DFT results

formula; symmetry; system; theory; result; expt.
GeBi2Sb2Te7; P3m1; substitutional P on the Te site (site 6 of 7), 14.3% P doping; rev-vdW-DF2; "unit-cell parameter a 4.239 Å; c 23.31 Å; average distance from the dopant site to its 6 nearest neighbors 2.920 Å; relative change in mean atomic volume -6.928 %"; -
rubidium cadmium fluoride; Pm-3m; -; DFT-PBE; "unit-cell parameter a 4.503 Å; density 4.636 g/cm^3; mean NN distance 2.438 Å; average distance between Rb and its 12 nearest neighbours 3.184 Å"; a = 4.399 Å (cubic perovskite), density 4.971 g/cm³ (perovskite (cubic), 298 K, X-ray)
Ti3HfSi8; C222; substitutional As on the Si site (next to 5 Si and 5 Ti), 1-in-24 replacement; DFT-r2SCAN; "unit-cell parameter a 4.850 Å; lattice constant b 8.639 Å; c 8.345 Å; average distance from the dopant site to its 10 nearest neighbors 2.722 Å; relative change in mean atomic volume 0.460 %"; -
ZrCd2; Fd-3m; Ag substituting for Cd, 1 in 16; DFT-PBE; "unit-cell parameter a 7.988 Å; average distance from the dopant site to its 6 nearest neighbors 2.788 Å; relative change in mean atomic volume -0.499 %"; -